DFT results

tantalum rhodium germanide (TaRhGe) [F-43m] by GGA-PBEsol -> calculated direct band gap 1.493 eV
monoclinic ZrMo2O8 [C2/c], -2.25% [001] uniaxial strain, lateral dimensions fixed by r²SCAN (remark: without LO-TO splitting) -> top zone-centre optical mode 1026 cm^-1
scandium gallium silicide (Sc4Ga5Si3) [Cm] by GGA-PBEsol -> compression modulus 87 GPa
LaZnAl intermetallic [Imma] by GGA-PBEsol -> bulk resistivity at room temperature 31.9 μΩ-cm
titanium zirconium vanadium germanide (Ti2ZrVGe2) [P-4m2], -1% (001) biaxial strain by DFT-LDA -> density of states within about 0.2 eV of the Fermi energy 0.825 states/eV per atom
yttrium scandium gallium nitride (YSc2GaN4) [Cmmm], (001) plane strained biaxially by -2.4%, remaining dimensions unchanged by GGA-PBEsol (remark: without LO-TO splitting) -> top zone-centre optical mode 647 cm^-1
sodium niobium telluride (NaNbTe2) [P-6m2] by HSE -> calculated direct band gap 1.153 eV
CdSnPAs [I212121] by PET-MAD-S 1.6 (machine-learned potential) -> E_f -0.19 eV atom⁻¹
KRbNa2ZrTe4 [P2] by HSE -> mean bond length between the Na site and its 4 nearest neighbours 3.080 Å
CrAl4 [Im-3m] by HSE -> mean atomic volume 17.9 Å^3/atom
magnesium zinc hafnium oxide (Mg3Zn3HfO8) [C2/m] by HSE -> mean atomic volume 10.6 Å^3/atom
W4MoC5 [P-6m2] by r²SCAN-L -> E_f -0.21 eV atom⁻¹
ordered Al2Se1.5S1.5 [Cm], uniaxial [001] strain of +1% by evGW0@PBEsol -> calculated E_gap 2.49 eV
hafnium nickel silicide (HfNi2Si2) [I4/mmm], uniaxial [001] strain of -2% by DFT-LDA -> mean atomic volume 12.9 Å^3/atom
KBrF [I4/mmm] by optB88-vdW -> mean atomic volume 23.7 Å^3/atom
NbIrCoAl intermetallic [F-43m] by HSE -> mean atomic volume 14.4 Å^3/atom